r2SCAN meta-GGA predicts that TaTi2C2N in #156 has a c-axis resistivity scaling figure of merit (ρ0λ) of 15.17 10⁻¹⁶ Ω m².
HSE06 hybrid DFT gives Ba4SrN2S2 in #12 an isotropic aggregate VS of 1.865 km/s and a ΘD (elastic) of 202.2 K.
GGA-PBEsol predicts that Zn4RhNi in #139 has a frequency of the lowest Γ-point optical mode (negative values denote imaginary frequencies) of 51.97 cm^-1, a phonon-limited in-plane resistivity ρab at 300 K of 6.858 μΩ-cm, a phonon-limited electrical resistivity ρc at 300 K of 14.34 μΩ-cm, an electron-phonon coupling parameter of 0.280 and a conduction-electron mean free path at 300 K of 14.15 nm.
GGA-PBEsol predicts that VW2 in #139 (+3% shear strain between [001] and [110]) has an electronic DOS in a window of about ±0.2 eV centered on the Fermi energy of 0.449 states/eV per atom, a mean carrier speed at the Fermi energy of 6.909 10⁵ m/s, a strain energy Es of 4.425 meV atom⁻¹ and a shear stress component of 3.080 GPa.
PET-OMat-S (machine-learned potential) gives In5AlP4Bi2 in #156 a volume per atom of 29.2 Å³ per atom.
r²SCAN+D3(BJ) gives Mg2B in #166 a volume per atom of 15.5 Å³ per atom.
PET-OMAD-S (machine-learned potential) predicts that VNb2Mo5 in #139 (remark: without LO-TO splitting) has a highest optical phonon frequency at Γ of 272 cm^-1.
GFN1-xTB (tight binding) gives B2PAs in #115 (at 4 GPa) a volume per atom of 12.2 Å³ per atom.
r²SCAN+D4 predicts that Zn2AlGa3O8 in #166 (remark: doubtful) has a mh* (harmonic average over directions) of 1.810 m0.
vdW-DF2 gives Mg2Sc2MoWO8 in #12 (remark: not the ground state; doubtful: the run may have ended in a false, metastable or unconverged electronic or spin state) a magnetization M of 0.00 Bohr magnetons per atom.
r²SCAN+D3(BJ) gives Ga2Sb2SeSTe4 in #10 a computed band gap of 0.00 eV.
r²SCAN+D3(BJ) predicts that Li2MgCdBi2 in #115 has a volume per atom of 25.9 Å³ per atom.
GGA-PBEsol predicts that WV in #227 has a bulk resistivity at room temperature of 7.5 μΩ-cm.
r2SCAN meta-GGA gives H-phase Ti2AlN (+1.12% shear strain between [0001] and [11-20]) an electronic DOS in a window of about ±0.2 eV centered on the Fermi energy of 0.445 states/eV per atom, a strain energy Es of 0.712 meV atom⁻¹ and a shear stress component of 1.565 GPa.
MACE-MPA-0 (machine-learned potential) gives Sr2Cr3As2O2 in #119 (at 12 GPa) a frequency of the lowest Γ-point optical mode (negative values denote imaginary frequencies) of -63.84 cm^-1.
r²SCAN+SOC gives C40 VSi2 in P6222 an electronic DOS in a window of about ±0.2 eV centered on the Fermi energy of 0.540 states/eV per atom.